Calculated properties

harmonic transition-state theory on RPBE//rev-vdW-DF2 run on loss of one H atom from adsorbed CH2CHCHCH to the Rh(100) surface, leaving CH2CHCCH* and H* finished: log10 of the forward rate constant in s⁻¹ (200 °C) = 10.4, log10 of the forward rate constant in s⁻¹ (300 °C) = 10.8, log10 of the forward rate constant in s⁻¹ (400 °C) = 11.2, log10 of the backward rate constant in s⁻¹ (300 °C, per site at unit coverages) = 7.4